Computed values

180° DW on (10-10) in wurtzite-type AlN, zigzag 180° wall with IDB* atomic structure, -3% biaxial strain ⊥ Ps by HSE06 on r2SCAN+rVV10 geometries (remark: not checked against measurements; small changes of the gap are unreliable) => calculated bandgap energy (of a single domain, on the supercell's k-mesh) 6.1 eV, calculated bandgap energy (with the walls, on the supercell's k-mesh) 6.1 eV, VBM shift relative to a single domain -0.02 eV, conduction band offset relative to a single domain -0.03 eV